Computed values

Pd2AuAl in P4/mmm | DFT-PBEsol | bulk modulus: 179 GPa
WPt3S8 in C2/m, monoclinic | rev-vdW-DF2 | density of states within about 0.4 eV of the Fermi level: 0.281 states/eV per atom
ordered Sc0.5Ga0.5N in P3m1, trigonal | DFT-PBEsol | lowest optical phonon at the zone centre (negative if imaginary): 145.9 cm⁻¹ | mean electronic relative permittivity: 6.603 | long-wavelength refractive index (mean over directions): 2.570
TiNb2Mo3 in Cmmm, orthorhombic, under biaxial strain of -0.75% in the (010) plane | AM05 | density of states within about 0.2 eV of the Fermi level: 1.037 states/eV per atom